Computed values

a-InGaZnO$_{4}$ (low density, 5.24 g/cc), O atom (bonded to 2 In and 1 Ga; 3.87 Å from the defect) at an O vacancy (charge +2; the missing O was bonded to 1 In and 2 Ga; nearest metals Ga at 1.9 Å, Ga at 2.0 Å, In at 2.6 Å, In at 3.0 Å and Zn at 3.5 Å) / DFT-r2SCAN (remark: not checked against measurements; a learned potential made the glass; without the cell's charged background, about 0.2 eV higher per unit of positive charge; with the core hole its sign may differ) / initial-state O 1s core-level binding energy shift relative to the O average in the defect-free film 0.21 eV / O 1s binding energy shift in the initial-state approximation, relative to the same atom without the defect 0.07 eV